Computed values

| Formula | Symmetry | Method | Bulk modulus [GPa] |
|---|---|---|---|
| Cs₂Ga₂Bi₂O | C2/m, monoclinic | SevenNet-l3i5 (machine-learned potential) | 12 |
| SrCa₂Mg₆Sb₆ | P3̄1m, trigonal | DFT (PBEsol) | 42 |
| AlBNAs | Amm2, orthorhombic | rev-vdW-DF2 | 89 |
| In3GaSb4 | Amm2 | DFT (PBEsol) | 44 |